DFT results

| compound | system | theory | remark | O 1s binding energy shift in the initial-state approximation, relative to the O mean in the pristine film [eV] | initial-state O 1s core-level binding energy shift relative to the same atom in the defect-free structure [eV] |
|---|---|---|---|---|---|
| amorphous In-Ga oxide (In:Ga = 2:1) | O atom (bonded to 3 In; to 3 In and 1 Ga without the defect; 3.33 Å from the defect) at an O vacancy holding one H (charge -1; as H on metal; the missing O was bonded to 2 In and 1 Ga; nearest metals In at 1.9 Å, In at 2.0 Å, Ga at 2.8 Å, In at 3.4 Å and In at 3.4 Å) | r²SCAN | not checked against measurements; a learned potential made the glass; it may ionize in a larger cell; metals trap two of the electrons, and in HSE06 such forms are almost never as stable as charge +1; includes a lasting rearrangement of the glass; without the cell's charged background, about 0.2 eV higher per unit of positive charge; with the core hole its sign may differ | -0.45 | -0.95 |
| gallium zinc oxide (amorphous, 5 Ga per 1 Zn) | O atom (neighbours Ga at 1.81 Å (which has 4 O), Zn at 1.95 Å (5 O), Zn at 2.06 Å (4 O); 2.44 Å from the defect) at an O vacancy with one H 2.9 Å away (charge -1; as H on metal; the missing O was bonded to 3 Ga; the metals nearest to the vacant site are Ga at 1.6 Å, Ga at 1.6 Å, Ga at 2.1 Å, Ga at 3.4 Å and Ga at 3.4 Å) | r²SCAN | not checked against measurements; a learned potential made the glass; metals trap two of the electrons; without the cell's charged background, about 0.2 eV higher per unit of positive charge; with the core hole its sign may differ | -0.17 | -0.53 |
| amorphous In-Zn oxide (In:Zn = 1:2) | O atom (bonded to 1 In and 3 Zn; 3.43 Å from the defect) at an O vacancy with one H 2.4 Å away (charge -1; as H on metal; the missing O was bonded to 2 In and 2 Zn; the metals nearest to the vacant site are In at 1.8 Å, Zn at 2.2 Å, In at 2.4 Å, Zn at 2.4 Å and Zn at 3.5 Å) | r²SCAN | not checked against measurements; a learned potential made the glass; it may ionize in a larger cell; metals trap two of the electrons, and in HSE06 such forms are almost never as stable as charge +1; without the cell's charged background, about 0.2 eV higher per unit of positive charge; with the core hole its sign may differ | -0.35 | -0.04 |
| amorphous In-Ga-Zn-O (In:Ga:Zn = 3:1:2) | O atom (bonded to 1 In and 2 Ga; 3.53 Å from the defect) at interstitial H (charge -1; as a hydroxyl; nearest metals Ga at 2.3 Å, Zn at 2.6 Å, In at 2.7 Å, Ga at 2.8 Å and In at 2.8 Å) | r²SCAN | not checked against measurements; a learned potential made the glass; it may ionize in a larger cell; metals trap two of the electrons, and in HSE06 such forms are almost never as stable as charge +1; without the cell's charged background, about 0.2 eV higher per unit of positive charge; with the core hole its sign may differ | 0.21 | 0.10 |
| amorphous In-Ga-Zn oxide (In:Ga:Zn = 2:1:3) | O atom (bonded to 1 Ga and 3 Zn; to 1 Ga and 2 Zn without the defect; 2.42 Å from the defect) at interstitial H (charge -1; as H on metal; nearest metals Ga at 1.6 Å, In at 1.9 Å, Zn at 2.7 Å, Zn at 3.0 Å and Ga at 3.2 Å) | r²SCAN | not checked against measurements; a learned potential made the glass; usually not the lowest form at this charge; without the cell's charged background, about 0.2 eV higher per unit of positive charge; with the core hole its sign may differ | -0.25 | -0.03 |
| amorphous In-Ga-Zn oxide (In:Ga:Zn = 2:3:1) | O atom (bonded to 2 In and 1 Ga; 2.93 Å from the defect) at an O vacancy (charge +2; the missing O was bonded to 1 In and 2 Ga; nearest metals Ga at 1.9 Å, Ga at 2.3 Å, In at 2.5 Å, In at 3.0 Å and Ga at 3.2 Å) | r²SCAN | not checked against measurements; a learned potential made the glass; without the cell's charged background, about 0.2 eV higher per unit of positive charge; with the core hole its sign may differ | 0.05 | 0.18 |
| a-InGaZnO4 | O atom (bonded to 1 Ga and 2 Zn; 2.63 Å from the defect) at an O vacancy with one H 2.1 Å away (charge -1; as H on metal; the missing O was bonded to 1 Ga and 2 Zn; the metals nearest to the vacant site are Zn at 1.4 Å, Ga at 1.6 Å, Zn at 2.8 Å, Zn at 3.4 Å and Zn at 3.6 Å) | r²SCAN | not checked against measurements; a learned potential made the glass; metals trap two of the electrons, and in HSE06 such forms are almost never as stable as charge +1; without the cell's charged background, about 0.2 eV higher per unit of positive charge; with the core hole its sign may differ | -0.33 | -0.15 |
| indium gallium oxide (amorphous, 1 In per 1 Ga) | O atom (bonded to 2 In and 2 Ga; 3.35 Å from the defect) at an O vacancy holding one H (charge -1; as H on metal; the missing O was bonded to 2 In and 2 Ga; nearest metals Ga at 2.3 Å, In at 2.3 Å, Ga at 2.5 Å, In at 2.7 Å and Ga at 2.8 Å) | r²SCAN | not checked against measurements; a learned potential made the glass; it may ionize in a larger cell; metals trap two of the electrons, and in HSE06 such forms are almost never as stable as charge +1; without the cell's charged background, about 0.2 eV higher per unit of positive charge; with the core hole its sign may differ | 0.54 | 0.09 |
| amorphous In-Ga-Zn-O (In:Ga:Zn = 4:1:1) | O atom (bonded to 1 In, 2 Ga and 1 Zn; 3.05 Å from the defect) at an O vacancy with one H 3.5 Å away (charge -1; as H on metal; the missing O was bonded to 2 In and 1 Ga; the metals nearest to the vacant site are In at 1.7 Å, In at 1.8 Å, In at 2.1 Å, In at 3.0 Å and In at 3.6 Å) | r²SCAN | not checked against measurements; a learned potential made the glass; it may ionize in a larger cell; metals trap two of the electrons, and in HSE06 such forms are almost never as stable as charge +1; without the cell's charged background, about 0.2 eV higher per unit of positive charge; with the core hole its sign may differ | -0.05 | 0.07 |
| amorphous Ga-Zn oxide (Ga:Zn = 1:1) | O atom (bonded to 2 Ga and 1 Zn; 1.84 Å from the defect) at an O vacancy (charge +2; the missing O was bonded to 3 Ga; nearest metals Ga at 1.8 Å, Ga at 1.8 Å, Ga at 2.3 Å, Zn at 3.3 Å and Zn at 3.4 Å) | r²SCAN | not checked against measurements; a learned potential made the glass; includes a lasting rearrangement of the glass; without the cell's charged background, about 0.2 eV higher per unit of positive charge; with the core hole its sign may differ | 0.28 | 0.38 |
| gallium zinc oxide (amorphous, 2 Ga per 1 Zn) | O atom (bonded to 2 Ga and 1 Zn; 1.65 Å from the defect) at interstitial H (charge -1; as a hydroxyl; nearest metals Ga at 2.5 Å, Zn at 2.5 Å, Ga at 2.5 Å, Ga at 2.7 Å and Ga at 2.8 Å) | r²SCAN | not checked against measurements; a learned potential made the glass; metals trap two of the electrons; without the cell's charged background, about 0.2 eV higher per unit of positive charge; with the core hole its sign may differ | -0.07 | 0.11 |
| indium zinc oxide (amorphous, 1 In per 3 Zn) | O atom (bonded to 3 In; to 4 In without the defect; 2.90 Å from the defect) at an O vacancy with one H 2.1 Å away (charge -1; as H on metal; the missing O was bonded to 2 In and 2 Zn; the metals nearest to the vacant site are Zn at 1.7 Å, In at 2.0 Å, Zn at 2.3 Å, In at 2.6 Å and Zn at 2.6 Å) | r²SCAN | not checked against measurements; a learned potential made the glass; it may ionize in a larger cell; metals trap two of the electrons, and in HSE06 such forms are almost never as stable as charge +1; without the cell's charged background, about 0.2 eV higher per unit of positive charge; with the core hole its sign may differ | -0.01 | -0.03 |